First-principles data

When Pt3Mg (I4/mmm) is calculated with r2SCAN+rVV10, the net magnetization is 0.00 μ_B/atom.

When Zr2HfSe2 (I4/mmm) is calculated with r2SCAN+rVV10, the density is 8.02 g/cm3, the formation energy ΔE_cp relative to the most competing phases is 67 meV atom⁻¹, the atomisation energy per atom is 6.02 eV atom⁻¹ and the N(E_F) is 0.32 per eV per atom.

We ran HSE on ordered Cd0.5Zn0.5GeAs2 (I-4) (treated as non-magnetic) and found that its formation enthalpy is -0.17 eV atom⁻¹.

We ran HSE06+D3 on CuLiNaRbTe2 (P-4m2) and found that its net magnetization is 0.00 μ_B/atom.

We ran r²SCAN on a (311) slab of Re5WHf2Y (Cmcm) and found that its surface energy σ is 2.91 J/m2.

When Cs2TeF4 (P4/mmm) is calculated with r2SCAN+rVV10, the net magnetization is 0.00 μ_B/atom.

When ZnThAsN (P63mc) is calculated with HSE, the computed min. direct gap is 1.07 eV and the computed band gap with SOC is 0.95 eV.

We ran HSE on HgMo2Te4 (P-3m1) and found that its computed min. direct gap is 1.26 eV and its computed band gap with SOC is 1.05 eV.

When Zn(NH2)2 (I-43m) is calculated with r²SCAN, the formation enthalpy is -0.34 eV atom⁻¹. In experiments on Zn(NH2)2 (I41/acd), the formation enthalpy is -0.24 eV/atom (298 K).

We ran a learned potential, on a structure that the potential relaxed and DFT didn't on Sc2Ba2O5 (P2/c) and found that its V_MLIP (MLIP-relaxed geometry, not DFT-relaxed) is 15.89 Å³ per atom, its MLIP formation energy (MLIP-relaxed structure, no DFT relaxation) is -3.484 eV atom⁻¹ and its energy relative to competing phases from a machine-learning potential, on a geometry optimized with the potential but not with DFT is 64 meV atom⁻¹.

We ran HSE on Mn15Ca8SiBP15 (P1) and found that its computed E_g is 0.95 eV.

We ran r²SCAN on Co2DyB2 (I4/mmm) and found that its formation enthalpy is -0.54 eV atom⁻¹.